HISS run on Ga vacancy near the interface of coherently strained Al0.5Ga0.5N on GaN(0001), depth 1.0 Å in GaN, interface 1, Ga-polar (0001) surface of GaN facing Al0.5Ga0.5N, 4 N first neighbours, Fermi level at GaN VBM, relative to α-Ga (remark: one site in one model; a broken-symmetry spin state; a hybrid's energy for a metal is a doubtful reference; not checked against measurements) finished: formation energy for a defect charge of +1 = 6.69 eV
r²SCAN on HSE06 geometries run on BN (space group F-43m), nearest-neighbor O_N–S_N pair, charge +1, spin 1/2, about Cs symmetry, nucleus: B with 3 N at 1.53 to 1.54 Å and 1 S at 1.78 Å, 2.66 Å from the atom with the most spin (remark: this charge is never the stable one) finished: e²qQ/h for ¹¹B = 0.79 MHz, integrated spin magnetization in the atom's Voronoi volume = 0.038 electrons
r²SCAN+rVV10 run on clean GaP(110), reaction As (adatom) + P (top layer) → As (top layer) + P (adatom) (incorporation of an adatom), 1.25 nm² cell finished: change in the cell's outward dipole (with As in the top layer, and the P atom that it displaced as an adatom nearby, from the slab with As as an adatom) = -0.03 e Å
r2SCAN run on interstitial H atom in the vicinity of the a-La2O3/a-SiO2 interface, site 1.6 Å deep on the a-La2O3 side of interface 2, coordination 1 La + 1 O for q = +1, 4 La for q = -1, EF at the a-La2O3 VBM, chemical potential from molecular H2 (remark: one site in one model; not checked against measurements) finished: formation energy for a defect charge of +1 = -2.60 eV
ωB97M-V/C-PCM//B3LYP-D4 run on the aqueous oxidation of the Ge-H bond of GeH3-H by H2O2 with HCl, 3 further explicit waters, etchant at 1 mol/L, its parts already together, one-step oxidation (remark: this method missed its lab check; B3LYP-D4 and ωB97M-V disagree, so the saddle may be misplaced; probably too high, as this functional overestimates saddles with a long O-O bond; ωB97M-V's barriers for Ge and SiGe are far above those from measured etch rates) finished: ΔG‡ at 25 °C (maximum rise in G from the reactants or any prior minimum) = 135.0 kJ mol⁻¹, log10 of the reaction rate per bond in 1/s from the Eyring equation at 25 °C with the preassociated etchant complex at 1 M = -10.9
PBEsol ΔSCF on HSE06 geometries run on amorphous SiO2 on amorphous InGaZnO4 (model 2), Ga atom (bonded to 4 O at 1.82 to 1.89 Å; 3.7 Å from the defect's centre; 1.5 Å into the amorphous InGaZnO4 from the interface) at C on O's site with added F (charge +5; 4.4 Å into the amorphous InGaZnO4 from the interface) in a stack (remark: atoms' shifts narrowly missed their lab check; one small model of the interface; includes a wider rearrangement of the stack; an unsure alignment; atoms move off their sites) finished: Ga 2p binding energy shift relative to the average inside the defect-free amorphous InGaZnO4 = 1.35 eV, gallium 2p chemical shift excluding final-state screening, referred to the average photoemission line inside the amorphous InGaZnO4 film without the defect = 1.30 eV, Ga 2p CLS, screening part (ref. mean line inside defect-free a-InGaZnO4) = 0.05 eV
r²SCAN+rVV10 run on bare tetragonal SrTiO3(001), SrO-ended, etch step CF3I(g) → CF3 (on 1 O and 2 Sr) + I (on 2 Sr), with the surface's Ti-O, Sr-O and Sr-O parted (CF3I breaking its C-I bond), 1.21 nm² cell (remark: not checked against measurements) finished: reaction barrier with respect to the adsorbed reactant = 1.70 eV, transition-state energy relative to the separated reactants = 0.75 eV, activation barrier in the reverse direction = 4.43 eV
HSE06 run on Si, Re_i, charge 0, spin 1/2, about D2 symmetry, nucleus: Si with 4 Si at 2.35 to 2.39 Å and 1 Re at 2.72 Å, 2.72 Å from the atom with the most spin, mean of 2 alike, the higher in axial coupling's size of 2 such (remark: rough, as it's sensitive to the k-mesh; the isotropic part lacks core polarization) finished: isotropic hyperfine interaction with the ²⁹Si nucleus = 21.7 MHz, axial component b of the ²⁹Si hyperfine tensor (A∥ = a + 2b) = -0.94 MHz
r2SCAN run on amorphous multicomponent oxide with In, Ga and Zn cations in a mole ratio of 1:1:2, O atom (bonded to 2 In and 1 Zn; 3.43 Å from the defect) at an O vacancy (charge 0; the missing O was bonded to 2 In and 2 Zn; nearest metals Zn at 1.6 Å, In at 1.9 Å, In at 2.4 Å, Zn at 2.6 Å and Ga at 3.3 Å) (remark: not checked against measurements; a learned potential made the glass; with the core hole its sign may differ) finished: initial-state chemical shift of the O 1s binding energy from its mean in the defect-free film = -0.86 eV, initial-state oxygen 1s core-electron binding energy minus that of the same atom without the defect = 0.07 eV
r2SCAN run on SiC (space group P63mc), Cu on Si's site at the threading edge (a-type) dislocation, 4H polytype, Burgers vector 1/3⟨11-20⟩, line along [0001], glide plane (1-100), lowest core structure found, one defect per 10.1 Å of line (remark: this method missed its lab check in Si; may not be converged with the cell's size; a better reconstructed core would probably bind less) finished: dislocation binding energy of the defect with charge -1, positive if attractive = 2.93 eV, dislocation binding energy of the defect with charge 0, positive if attractive = 2.82 eV
LAK with a full core hole on r²SCAN geometries run on amorphous Ga-Zn oxide (Ga:Zn = 1:5), O atom (neighbours Ga at 1.82 Å (which has 4 O), Zn at 1.97 Å (4 O), Zn at 2.04 Å (4 O), Zn at 2.07 Å (4 O)), defect-free, quenched sample 5, 1 eV broadening, energy scale calibrated to ZnO's measured peak (remark: such values missed their lab check; a learned potential made the glass) finished: oxygen K-edge photoabsorption onset (defined by σ reaching 0.25 Mb) = 532.56 eV, normalized first moment of the O K-edge XAS spectrum over 528–548 eV = 538.53 eV, photon energy hν of the single maximum in the O K-edge photoabsorption cross-section = 537.7 eV
harmonic transition-state theory on rev-vdW-DF2 run on splitting of CH3NH2* into CH3* and NH2* on the scandium/silicon-terminated (010) face of ScSi (c the shortest axis, b the longest) (remark: this method missed its lab check on barriers) finished: log10(k1/s⁻¹), forward step, T = 200 °C = -0.4, log10(k1/s⁻¹), forward step, T = 300 °C = 1.9, log10(k1/s⁻¹), forward step, T = 400 °C = 3.6, 300 °C reverse rate constant per site at unit coverages, log10(k/s⁻¹) = -9.2, log10 of the reaction probability per incident gas molecule at 300 °C = -4.4